Task: estimate the optB88-vdW on rev-vdW-DF2 geometries result for an ordered monolayer of the phosphonic acid C8H19O3P (R-PO(OH)2 → RPO3* + H2, R = octyl) on clean tantalum (110) surface (remark: this kind of calculation missed its lab check).
Answer: packing density with the lowest energy per molecule (out of 3.72, 4.35 and 5.21) 3.72 molecules/nm²

Q: What does optB88-vdW on rev-vdW-DF2 geometries give for an ordered monolayer of the thiol C6H5F9S (R-SH → RS* + H*, R = 1H,1H,2H,2H-perfluorohexyl, H* on a surface anion) on bare monoclinic ZrO2(-111) (remark: this kind of calculation missed its lab check; at one density or more, protons moved, so the layer isn't quite the equation's product)?
A: The packing density with the lowest energy per molecule (out of 2.25 and 3.38) is 2.25 molecules/nm².

Q: What does BEEF-vdW on rev-vdW-DF2 geometries give for an ordered monolayer of the alkyne C6H10 (Si-H* + R-C≡CH → Si-CH=CHR*, R = butyl) on (110)-oriented silicon passivated with one hydrogen atom on each topmost atom (remark: this kind of calculation missed its lab check)?
A: The packing density with the lowest energy per molecule (out of 3.19 and 4.79) is 3.19 molecules/nm².

Q: What does BEEF-vdW on rev-vdW-DF2 geometries give for an ordered monolayer of the carboxylic acid C7H5F9O2 (R-COOH → RCOO* + ½ H2, R = 1H,1H,2H,2H-perfluorohexyl) on clean gold (111) surface (remark: this kind of calculation missed its lab check; without the herringbone reconstruction)?
A: The packing density with the lowest energy per molecule (out of 2.29, 2.75 and 3.43) is 3.43 molecules/nm².